{"formula": "OsSi (osmium monosilicide)", "sg": "Pm3̄m", "case": "freestanding [100]-oriented nanowire, 0.47 nm in diameter,, 4-atom Os₂Si₂ repeat unit", "xc": "PBEsol + non-self-consistent spin-orbit coupling on rescaled r2SCAN geometries", "remark": "run without spin, though it may be magnetic", "DOS at EF [states/(eV atom)]": 0.888}
{"formula": "Re (rhenium)", "sg": "P6₃/mmc", "case": "freestanding 2.95-nm-thick (101̄1)-oriented thin film, 28 atomic planes, both surfaces ending in Re 0.35 Å above the adjacent plane as cut", "xc": "r2SCAN", "DOS at EF [states/(eV atom)]": 0.783}
{"formula": "Ir (iridium)", "sg": "Fm3̄m", "case": "random distribution of S on the Ir sublattice, c = 12.0/100 per lattice site", "xc": "LDA on PBEsol geometries", "remark": "many defects may have changed form on relaxing; not fully relaxed", "DOS at EF [states/(eV atom)]": 0.88}
{"formula": "Cu (copper)", "sg": "Fm3̄m", "case": "random distribution of W on the Cu sublattice, c = 5.8/100 per lattice site", "xc": "PBEsol", "DOS at EF [states/(eV atom)]": 0.41}
{"formula": "amorphous Ta₄₅C₃₀N₂₅ (a-Ta₄₅C₃₀N₂₅)", "case": "melt-quench model", "xc": "PBEsol", "remark": "some light atoms bonded to each other; a learned potential made the glass", "density of states at the Fermi energy N(EF) [states/(eV atom)]": 0.30}
{"formula": "Al₃Pd₂", "sg": "P3̄m1", "case": "freestanding [0001]-oriented nanowire, 0.63 nm in diameter,, 10-atom Al₆Pd₄ repeat unit", "xc": "PBEsol on rescaled r2SCAN geometries", "broadened density of states at the Fermi level (EF in the band gap) [states/(eV atom)]": 0.0129}
{"formula": "Co (cobalt)", "sg": "Fm3̄m", "case": "freestanding 3-nm-thick (111)-oriented thin film, number of atomic layers N = 15", "xc": "r2SCAN on rescaled PBEsol geometries", "DOS at EF [states/(eV atom)]": 0.659}
{"formula": "Al₃Os₂", "sg": "I4/mmm", "case": "freestanding 1.88-nm-thick (101)-oriented thin film, atomic layers: 31, termination: Al on both faces, as-cut spacing to next Al layer: 0.59 Å", "xc": "PBEsol + non-self-consistent spin-orbit coupling on rescaled r2SCAN geometries", "remark": "functionals differ widely on its moments; run without spin, though it may be magnetic", "DOS at EF [states/(eV atom)]": 0.397}
{"formula": "CoSi₂ (cobalt disilicide)", "sg": "Fm3̄m", "case": "random distribution of Ar on the Co sublattice, concentration 17% on the cobalt sublattice, 5.8 per 100 sites overall", "xc": "r2SCAN on PBEsol geometries", "remark": "the lattice partly rebuilt itself on relaxing; a cell changed shape, which a film might not allow", "DOS at EF [states/(eV atom)]": 0.25}
{"formula": "amorphous Ru₃₆Si₅₄O₁₀ (a-Ru₃₆Si₅₄O₁₀)", "case": "melt-quench model", "xc": "PBEsol", "remark": "its elements have begun to separate, so it may depend on the cell's size; a learned potential made the glass", "density of states at the Fermi energy N(EF) [states/(eV atom)]": 0.28}
{"formula": "NbSi2", "sg": "P6222", "case": "free-standing 0.97 nm diameter [10-10] nanowire, 42 atoms per repeat, as Nb14Si28", "xc": "r2SCAN", "DOS at EF [states/(eV atom)]": 0.386}
{"formula": "amorphous Ir₃₅Ti₆₅ (a-Ir₃₅Ti₆₅)", "case": "melt-quench model", "xc": "PBEsol", "remark": "a learned potential made the glass", "density of states at the Fermi energy N(EF) [states/(eV atom)]": 1.1}
{"formula": "Ag (silver)", "sg": "Fm3̄m", "case": "freestanding [110]-oriented nanowire, 2.29 nm in diameter,, 69 atoms/cell", "xc": "PBEsol on rescaled r2SCAN geometries", "DOS at EF [states/(eV atom)]": 0.302}
{"formula": "AuAl₂ (purple plague)", "sg": "Fm3̄m", "case": "freestanding 2.9-nm-thick (100)-oriented thin film, 19-atomic-layer slab with two Al-terminated surfaces", "xc": "PBEsol on rescaled r2SCAN geometries", "DOS at EF [states/(eV atom)]": 0.381}
{"formula": "amorphous Ti₃₆Al₂₄C₄₀ (a-Ti₃₆Al₂₄C₄₀)", "case": "melt-quench model", "xc": "PBEsol", "remark": "some light atoms bonded to each other; not fully relaxed; a learned potential made the glass", "density of states at the Fermi energy N(EF) [states/(eV atom)]": 0.41}
{"formula": "amorphous Ni60Al15O25", "case": "melt-quenched, begun with parallel moments", "xc": "LDA on PBEsol geometries", "remark": "its elements have begun to separate, so it may depend on the cell's size; a learned potential made the glass", "density of states at the Fermi energy N(EF) [states/(eV atom)]": 1.1}